the (001) BiPdAs surface (P2_13, cubic) (slab thickness = 12.7 Å) was studied in SCAN+rVV10, where its work function equals 4.61 eV.
Within DFT (PBEsol), the (001) Ni4YbP2 surface (P4_2/mnm, tetragonal) (slab thickness = 8.8 Å) is found to have a work function of 4.21 eV.